Simulation summary

crystal & space group & case & method & result \\
\hline
YIn3Ir4O14 & R-3m & - & GGA-PBEsol & ΔE_mix vs. Fd-3m Y2Ir2O7 and Fd-3m In2Ir2O7 -3.000 meV/atom; Poisson's ratio νH in the Hill approximation 0.303; polycrystalline P-wave velocity 5.897 km/s; polycrystalline shear wave velocity 3.135 km/s; Debye temperature from elastic constants 462.7 K \\
Pd7ZrAs2 & I4/mmm & - & PET-OMat-S (machine-learned potential) & formation energy -0.6 eV atom⁻¹ \\
GaZnAg3Mg(001) slab & P2_1/m & 8.9 Å film & PET-OMAD-S (machine-learned potential) & surface formation energy 0.8 J/m2 \\
PtBa4O6 & R-3c & neutral Ba interstitial (Ba_{i}), 44-atom cell, from the pure elements & HSE & formation enthalpy 3.1 eV \\